Calculated properties

Q: What does transition-state theory on rev-vdW-DF2//r2SCAN+rVV10 (no better than guessing on published processes) give for the initial uptake of MoCl5 after the inhibitor 3-hexyne (100 Pa; a layer with a one-molecule gap in each cell wherever it stays) on adsorbate-free Mo(110) against model SiOCH (methylated a-SiO2, 2.8 Si-bound CH3 and 1.4 OH per square nanometre) (precursor at 10 Pa) (remark: this method missed its lab check on sticking probabilities; first steps on ideal surfaces, not a film's selectivity; one patch of a glass that a learned potential made; the slab may have a lower form; this approach missed its lab check on selectivity; uptake on Mo(110) may be too high)?
A: The log10 of the uptake rate ratio of Mo(110) to SiOCH at 250 °C is 4.2, the log10 of the uptake rate ratio of Mo(110) to SiOCH at 400 °C is 4.3 and the log10 of the uptake rate ratio of Mo(110) to SiOCH at 550 °C is 4.4.